First-principles data

CaMgSb$_{2}$ [Pnma] by r²SCAN → E$_{f}$ -0.78 eV atom⁻¹
Ti$_{2}$ZnN [P6$_{3}$/mmc] by r²SCAN with the coupling to phonons → Sommerfeld constant γ from r2SCAN 6.34 mJ/(mol K²)
C15 ScNi$_{2}$, (331) facet, spin-unpolarized by r²SCAN → work function φ 3.65 eV
ordered Cd$_{0.5}$Zn$_{0.5}$Te$_{0.25}$S$_{0.75}$ [C2] by r²SCAN+rVV10 → lattice thermal conductivity along the a axis at 300 K from the Boltzmann transport equation with r2SCAN 6.27 W m⁻¹ K⁻¹, lattice thermal cond. κ$_{latt}$ ∥ b (T = 300 K, r2SCAN, Boltzmann eq.) 6.35 W m⁻¹ K⁻¹, c-axis lattice thermal conductivity at 300 K from the Boltzmann transport equation with r2SCAN 6.79 W m⁻¹ K⁻¹, Λ at κ$_{cum}$/κ$_{L}$ = 0.5 (r2SCAN phonon BTE, 300 K) 140.7 nm, mean κ$_{lat}$ at 300 K with no phonon–isotope scattering (r2SCAN phonon BTE) 6.69 W m⁻¹ K⁻¹, four-phonon contribution to the total scattering rate of heat-carrying phonons at 300 K (BTE, r2SCAN) 19.9 %
ordered HgGe$_{0.5}$Si$_{0.5}$P$_{2}$ [I-4], (100) facet by r²SCAN → surface energy γ 0.76 J/m2
Sr3As4 [Fdd2] by phonons at Γ and the response to a field (r²SCAN) → relative permittivity ε$_{r}$ (static, AMSET input) 15.9, polar phonon effective energy ħω_eff 19 meV
Th$_{2}$CN [R-3m] by r²SCAN → phonon-limited resistivity at 300 K along the most conductive direction (r2SCAN) 22.78 μΩ·cm
CaCd$_{2}$P$_{2}$ [P-3m1] by ensemble Monte Carlo (on r²SCAN's valleys corrected by HSE06) → electron drift velocity at 100 kV/cm and 600 K 0.80 10⁷ cm/s
Sr3CaO4 [Cmmm] by r²SCAN+rVV10 → volume 16.2 Å³ per atom
orthorhombic Ni$_{2}$Si by r²SCAN, for the best-conducting or the mean polarisation (remark: above a zero of ε1 at 1.66 eV that is too damped to count) → lowest plasmon resonance energy (max-conductivity or avg. polarization) 21.58 eV
TcIn [I4/mmm] by linear response in r²SCAN → electron-phonon interaction constant λ 0.35
Rh3Se8 [R-3] by r²SCAN with the coupling to phonons → γ (r2SCAN, with SOC correction if any) 8.79 mJ/(mol K²)
ZrNb$_{2}$C$_{2}$ [Immm] by r²SCAN → r2SCAN λ⟨ω²⟩ with spin-orbit correction where applied 562 meV², r2SCAN logarithmically averaged phonon energy ħω_log, with the spin-orbit coupling correction if any 30.6 meV, B$_{c}$(0 K) 0 mT
Cu$_{2}$BeSiTe$_{4}$ [I-42m] by strained cells' levels (r²SCAN, without spin-orbit coupling) → DP constant for holes 2.1 eV
Ni2GaO4 [Fd-3m] by r²SCAN, Reuss's bound at 300 K → r2SCAN Reuss-averaged bulk modulus at 300 K 206.2 GPa
ScCrTeO$_{6}$ [P-31c] by r²SCAN, with HSE06's ε∞ → static dielectric constant κ 13.7
ScPtGa [Pnma] by r²SCAN+rVV10 → net magnetic moment μ 0.00 Bohr magnetons per atom
Ag$_{2}$Mg$_{2}$TeO$_{6}$ [C2/m] by r²SCAN+rVV10 → E$_{f}$ -1.62 eV atom⁻¹
GdIrSi$_{3}$ [I4mm] by r²SCAN → bulk elastic modulus 137 GPa
InSbTe$_{3}$ [R3m] by G0W0 from r²SCAN, with spin-orbit coupling where it matters, averaged at 300 K, over all directions → ⟨m$_{h}$*⟩ (G₀W₀) 0.279 m_0
HgAu$_{2}$SiTeSe$_{3}$ [Cm], (110) facet by r²SCAN+rVV10 → surface energy γ 0.34 J/m2
YMn2O5 [Pbam] by r²SCAN → volume 10.9 Å³ per atom
SrSe$_{3}$ [Aea2] by HSE06 with spin-orbit coupling → n-region electron density-of-states mass m$_{de}$ 0.57 m_0, theoretical excess of the smallest direct bandgap over the fundamental bandgap 0.00 eV
cubic SrZrO$_{3}$ [Pm-3m], (110) facet by r²SCAN → surface energy γ 1.17 J/m2
Ba2GeAs2 [P21/c] by r²SCAN → volume 31.9 Å³ per atom
V$_{2}$SiC [P6$_{3}$/mmc] by isotropic Eliashberg theory in r²SCAN → r2SCAN superconducting transition temperature from isotropic Eliashberg theory 0.0 K
Ta$_{3}$O$_{6}$N [Cm] by r²SCAN+rVV10 → net magnetic moment μ 0.00 Bohr magnetons per atom
Ca$_{2}$SnO$_{4}$ [Pbam] by r²SCAN+rVV10 → E$_{f}$ -2.80 eV atom⁻¹
Sr3Cu2Si3 [Cmcm] by r²SCAN → theoretical bandgap 0.00 eV
Hg$_{2}$GeSe$_{4}$ [I-4] by Boltzmann equation in r²SCAN+rVV10 → off-diagonal share of the lattice thermal conductivity at 300 K from r2SCAN Boltzmann transport 6.58 %, ratio of maximum to minimum directional lattice thermal conductivity at 300 K from the Boltzmann transport equation with the r2SCAN functional 1.34, r2SCAN BTE phonon thermal conductivity κ$_{ph}$ in the direction of poorest heat conduction at 300 K 0.89 W m⁻¹ K⁻¹, mean relative phonon linewidth at 300 K (BTE, r2SCAN) 3.71 %, average lattice thermal conductivity at 300 K from the Boltzmann transport equation with r2SCAN 1.09 W m⁻¹ K⁻¹
LiTiGa$_{6}$ [P4/mmm], (111) facet by r²SCAN → surface energy γ 0.75 J/m2
CdZn$_{2}$S$_{3}$ [Imm2], temperature: 300 by Boltzmann equation in r²SCAN → average lattice thermal conductivity at 300 K from the Boltzmann transport equation with r2SCAN 13.06 W m⁻¹ K⁻¹, r2SCAN BTE phonon thermal conductivity κ$_{ph}$ in the direction of poorest heat conduction at 300 K 11.91 W m⁻¹ K⁻¹, ratio of maximum to minimum directional lattice thermal conductivity at 300 K from the Boltzmann transport equation with the r2SCAN functional 1.17, mode-averaged phonon linewidth normalized by frequency at 300 K with the r2SCAN meta-GGA 1.4 %